DFT results

Formula; Space group; System; Method; Result
Pt2Nb; Immm, no. 71; (001) plane strained biaxially by +1.6%; rVV10; "density of states within about 0.2 eV of the Fermi energy 0.654 states/eV per atom; Fermi velocity averaged over the Fermi surface 5.386 10⁵ m/s; energy relative to the unstrained structure 10.63 meV per atom; mean in-plane normal stress in the tension-positive convention 6.323 GPa"
TaZrSi; P-62m, no. 189; -; DFT (LDA); density of states within about 0.2 eV of the Fermi energy 0.926 states/eV per atom
MgLaCu2; Fm-3m; +3.6% biaxial strain in the (111) plane, other dimensions held; DFT-HSE06; "density of states within about 0.2 eV of the Fermi energy 0.707 states/eV per atom; Fermi velocity averaged over the Fermi surface 4.664 10⁵ m/s; mean in-plane normal stress in the tension-positive convention 3.326 GPa"
SnCuPd2; P4/mmm, no. 123; -; DFT (LDA); "density of states within about 0.2 eV of the Fermi energy 0.359 states/eV per atom; Fermi velocity averaged over the Fermi surface 7.286 10⁵ m/s"
Mo3S2Se2Te2; P3m1; -; TM; density of states within about 0.2 eV of the Fermi energy 0.400 states/eV per atom
LaIrZn; P-6m2; +2.4% uniaxial strain along [1-100], other dimensions held; DFT (LDA); "density of states within about 0.2 eV of the Fermi energy 0.469 states/eV per atom; Fermi velocity averaged over the Fermi surface 4.213 10⁵ m/s; energy relative to the unstrained structure 5.673 meV per atom; uniaxial normal stress (compression negative) 3.407 GPa"
rutile IrO2; -; under uniaxial strain of +1% in the [110] direction; SCAN; density of states within about 0.2 eV of the Fermi energy 0.478 states/eV per atom
Mg4AuAg2; R-3m; -; DFT-PBEsol; "density of states within about 0.2 eV of the Fermi energy 0.272 states/eV per atom; G_Hill 30.17 GPa; Young's modulus (Voigt–Reuss–Hill average) 77.81 GPa; elastic constant C11 108.9 GPa; elastic constant C12 53.92 GPa; elastic constant C13 32.79 GPa"
ZnCrNb2; P4/mmm, no. 123; constrained to the Nb2MoZn lattice; r²SCAN+rVV10; "density of states within about 0.2 eV of the Fermi energy 0.562 states/eV per atom; Fermi velocity averaged over the Fermi surface 2.996 10⁵ m/s"
Si5CGe4; R3m; -; GFN1-xTB (tight binding); density of states within about 0.2 eV of the Fermi energy 0.059 states/eV per atom
Co2ZrP2; P-3m1, no. 164; under uniaxial strain of +1% in the [11-20] direction; DFT-PBEsol; "density of states within about 0.2 eV of the Fermi energy 0.830 states/eV per atom; energy relative to the unstrained structure 0.831 meV per atom; uniaxial normal stress (compression negative) 1.951 GPa"
CaMgZnAl; F-43m; at 4.5 GPa; WC; "density of states within about 0.2 eV of the Fermi energy 0.292 states/eV per atom; Fermi velocity averaged over the Fermi surface 9.300 10⁵ m/s"
Zn2PtBaGe; I4mm, no. 107; -; DFT-PBEsol; "density of states within about 0.2 eV of the Fermi energy 0.423 states/eV per atom; G_Hill 27.55 GPa; Young's modulus (Voigt–Reuss–Hill average) 73.72 GPa; elastic constant C11 121.3 GPa; elastic constant C12 29.79 GPa; elastic constant C13 68.24 GPa"
AlAgCsF6; C2, no. 5; -; DFT (LDA); density of states within about 0.2 eV of the Fermi energy 0.845 states/eV per atom
Rh2LaSrN2; P-4m2, no. 115; -; r²SCAN+SOC; density of states within about 0.2 eV of the Fermi energy 0.330 states/eV per atom
PdRu7; Im-3m, no. 229; constrained to the Fe7Pd lattice; DFT-PBEsol; density of states within about 0.2 eV of the Fermi energy 1.514 states/eV per atom
C15 Cr2Ti; -; (001) plane strained biaxially by +1.5%; DFT-PBEsol; "density of states within about 0.2 eV of the Fermi energy 0.549 states/eV per atom; energy relative to the unstrained structure 5.229 meV per atom; mean in-plane normal stress in the tension-positive convention 4.232 GPa"
cubic Laves phase Co2Ti; -; (110) plane strained biaxially by +1%; rSCAN; density of states within about 0.2 eV of the Fermi energy 1.363 states/eV per atom
CaTaGe; P4/nmm; -; DFT-PBEsol; "density of states within about 0.2 eV of the Fermi energy 0.489 states/eV per atom; free-carrier plasma energy averaged over all directions 3.350 eV; ωp (basal plane) 4.029 eV; free-carrier plasma energy in the c direction 1.091 eV; direction-averaged resistivity scaling figure of merit (ρ0λ) 22.07 10⁻¹⁶ Ω m²; ρ0λ within the basal plane 16.21 10⁻¹⁶ Ω m²"
SrPtCuZn; R3m; +0.8% uniaxial strain along [1-100]; DFT-PBEsol; "density of states within about 0.2 eV of the Fermi energy 0.389 states/eV per atom; Fermi velocity averaged over the Fermi surface 6.150 10⁵ m/s; energy relative to the unstrained structure 0.467 meV per atom; uniaxial normal stress (compression negative) 0.855 GPa"
MoTiN2; Amm2, no. 38; -; DFT-PBEsol; "density of states within about 0.2 eV of the Fermi energy 0.272 states/eV per atom; G_Hill 238.7 GPa; Young's modulus (Voigt–Reuss–Hill average) 579.4 GPa; VRH Poisson's ratio 0.214; polycrystalline longitudinal sound velocity 9.393 km/s; transverse sound velocity vt of the polycrystalline aggregate 5.669 km/s"
HfScN; P3m1, no. 156; -; r²SCAN-L; "density of states within about 0.2 eV of the Fermi energy 0.722 states/eV per atom; Fermi velocity averaged over the Fermi surface 2.756 10⁵ m/s"
AlAuTa; P6_3/mmc, no. 194; -; r²SCAN+rVV10; density of states within about 0.2 eV of the Fermi energy 0.578 states/eV per atom
ordered BaIn0.5Ga1.5; Cm, no. 8; -; rev-vdW-DF2; density of states within about 0.2 eV of the Fermi energy 0.177 states/eV per atom
LuCoIrGe2; I-4m2; -; DFT (LDA); density of states within about 0.2 eV of the Fermi energy 0.451 states/eV per atom
WCu3; Pmm2; -; DFT-r2SCAN; "density of states within about 0.2 eV of the Fermi energy 0.532 states/eV per atom; Fermi velocity averaged over the Fermi surface 3.579 10⁵ m/s; free-carrier plasma energy averaged over all directions 4.700 eV; direction-averaged resistivity scaling figure of merit (ρ0λ) 12.79 10⁻¹⁶ Ω m²"
V3WN4; Cmm2, no. 35; -; DFT-PBEsol; "density of states within about 0.2 eV of the Fermi energy 0.330 states/eV per atom; G_Hill 279.3 GPa; Young's modulus (Voigt–Reuss–Hill average) 670.9 GPa; VRH Poisson's ratio 0.201; polycrystalline longitudinal sound velocity 8.970 km/s; transverse sound velocity vt of the polycrystalline aggregate 5.487 km/s"
In3O4I; P4/mmm, no. 123; constrained to the Bi3O4I lattice; optB88-vdW; density of states within about 0.2 eV of the Fermi energy 0.144 states/eV per atom
SrPtAl2; R-3m; -; rev-vdW-DF2; "density of states within about 0.2 eV of the Fermi energy 0.707 states/eV per atom; Fermi velocity averaged over the Fermi surface 4.139 10⁵ m/s"
In2Al2N3As; Pm; -1% biaxial strain in the (001) plane; r²SCAN+SOC; "density of states within about 0.2 eV of the Fermi energy 0.110 states/eV per atom; energy relative to the unstrained structure 2.218 meV per atom; mean in-plane normal stress in the tension-positive convention -2.362 GPa"
InZrSeS; R3m, no. 160; -; r²SCAN+SOC; "density of states within about 0.2 eV of the Fermi energy 0.467 states/eV per atom; Fermi velocity averaged over the Fermi surface 4.635 10⁵ m/s"
Sc2S; P4/nmm, no. 129; (100) plane strained biaxially by +1.5%; r²SCAN-L; "density of states within about 0.2 eV of the Fermi energy 0.786 states/eV per atom; energy relative to the unstrained structure 3.078 meV per atom; mean in-plane normal stress in the tension-positive convention 1.774 GPa"